Calculated properties

GGA-PBEsol predicts that orthorhombic ordered In0.8Ga0.2As (Imm2) (-3% [100] uniaxial strain) has a volume of 26.6 Å³ per atom.